Formula  System  Method  Mean Bader charge of N [e]
monoclinic ZrO₂, space group P21/c, anion-doped with nitrogen (3.12% of anion sites) and containing 1.56% compensating oxygen vacancies  epitaxially constrained to the polar phase's 0% biaxially strained (001) plane, in its own most stable orientation, Zr₃₂O₆₁N₂ cell  r²SCAN+rVV10  -1.71